DFT results

We ran PBEsol on CdSiF6 in Fm-3m and found that its enthalpy of formation is -2.81 eV atom⁻¹.